Calculations on orthorhombic BaCd₂Pt(010) (Cmcm, No. 63) (Ba termination above 2 Cd) with DFT-r2SCAN yield a work function of 2.23 eV.